DFT results

| Compound | System | Theory | Remark | Result |
|---|---|---|---|---|
| isolated system of one neutral cobalt atom and one neutral bismuth atom | lowest state found, head-on (180° c.m. scattering), c.m. energies | scalar-relativistic CCSD(T) | not checked against measurements; lacks spin-orbit coupling, which matters here; less sure, as one determinant describes the pair poorly | r$_{min}$ at 1 eV 1.984 angstrom; r$_{min}$ at 3 eV 1.865 angstrom; r$_{min}$ at 10 eV 1.656 angstrom; r$_{min}$ at 100 eV 1.152 angstrom |
| an isolated pair of neutral N and Br atoms | lowest electronic state found, head-on collision, by centre-of-mass energy | scalar-relativistic r²SCAN | not checked against measurements | r$_{min}$ at 1 eV 1.390 angstrom; r$_{min}$ at 3 eV 1.328 angstrom; r$_{min}$ at 10 eV 1.203 angstrom; r$_{min}$ at 30 eV 1.040 angstrom; r$_{min}$ at 100 eV 0.824 angstrom; r$_{min}$ at 300 eV 0.603 angstrom |
| isolated system of one neutral scandium atom and one neutral chromium atom | lowest state found, head-on (180° c.m. scattering), c.m. energies | scalar-relativistic MP2 | not checked against measurements; less sure, as one determinant describes the pair poorly; far from CCSD(T), as second order isn't enough | r$_{min}$ at 3 eV 1.431 angstrom |
| isolated system of one neutral potassium atom and one neutral antimony atom | lowest state found, head-on (180° c.m. scattering), c.m. energies | scalar-relativistic CCSD(T) | not checked against measurements | r$_{min}$ at 1 eV 2.408 angstrom; r$_{min}$ at 3 eV 2.150 angstrom; r$_{min}$ at 10 eV 1.775 angstrom; r$_{min}$ at 30 eV 1.466 angstrom; r$_{min}$ at 100 eV 1.142 angstrom; r$_{min}$ at 300 eV 0.853 angstrom |
| an isolated pair of neutral S and Sc atoms | lowest electronic state found, head-on collision, by centre-of-mass energy | scalar-relativistic PBE0 | not checked against measurements | r$_{min}$ at 1 eV 1.616 angstrom; r$_{min}$ at 3 eV 1.559 angstrom; r$_{min}$ at 10 eV 1.423 angstrom; r$_{min}$ at 30 eV 1.206 angstrom; r$_{min}$ at 100 eV 0.938 angstrom; r$_{min}$ at 300 eV 0.700 angstrom |
| isolated system of one neutral iron atom and one neutral tungsten atom | lowest state found, head-on (180° c.m. scattering), c.m. energies | scalar-relativistic ωB97M-V | not checked against measurements; lacks spin-orbit coupling, which matters here | r$_{min}$ at 1 eV 1.732 angstrom; r$_{min}$ at 3 eV 1.611 angstrom; r$_{min}$ at 10 eV 1.434 angstrom; r$_{min}$ at 30 eV 1.255 angstrom; r$_{min}$ at 100 eV 1.041 angstrom |
| an isolated pair of neutral Co and Zn atoms | lowest electronic state found, head-on collision, by centre-of-mass energy | scalar-relativistic CCSD(T) | not checked against measurements | r$_{min}$ at 1 eV 1.985 angstrom; r$_{min}$ at 3 eV 1.761 angstrom; r$_{min}$ at 10 eV 1.495 angstrom; r$_{min}$ at 100 eV 0.978 angstrom; r$_{min}$ at 300 eV 0.755 angstrom |
| isolated system of one neutral hydrogen atom and one neutral gallium atom | lowest state found, head-on (180° c.m. scattering), c.m. energies | scalar-relativistic CCSD(T) | not checked against measurements | r$_{min}$ at 1000 eV 0.1628 angstrom; r$_{min}$ at 3000 eV 0.0828 angstrom |
| an isolated pair of neutral Co and Cd atoms | lowest electronic state found, head-on collision, by centre-of-mass energy | scalar-relativistic LDA | not checked against measurements | r$_{min}$ at 1 eV 1.936 angstrom; r$_{min}$ at 3 eV 1.805 angstrom; r$_{min}$ at 10 eV 1.580 angstrom; r$_{min}$ at 30 eV 1.345 angstrom; r$_{min}$ at 100 eV 1.078 angstrom; r$_{min}$ at 300 eV 0.833 angstrom |
| isolated system of one neutral sulfur atom and one neutral zirconium atom | lowest state found, head-on (180° c.m. scattering), c.m. energies | scalar-relativistic r²SCAN | not checked against measurements | r$_{min}$ at 300 eV 0.782 angstrom; r$_{min}$ at 1000 eV 0.532 angstrom; r$_{min}$ at 3000 eV 0.3604 angstrom |
| an isolated pair of neutral In and Os atoms | lowest electronic state found, head-on collision, by centre-of-mass energy | scalar-relativistic PBE0 | not checked against measurements; lacks spin-orbit coupling, which matters here | r$_{min}$ at 1 eV 2.040 angstrom; r$_{min}$ at 3 eV 1.941 angstrom; r$_{min}$ at 10 eV 1.755 angstrom; r$_{min}$ at 30 eV 1.522 angstrom; r$_{min}$ at 100 eV 1.239 angstrom |
| isolated system of one neutral ruthenium atom and one neutral osmium atom | lowest state found, head-on (180° c.m. scattering), c.m. energies | scalar-relativistic Hartree-Fock | not checked against measurements | r$_{min}$ at 300 eV 0.953 angstrom; r$_{min}$ at 1000 eV 0.726 angstrom; r$_{min}$ at 3000 eV 0.533 angstrom |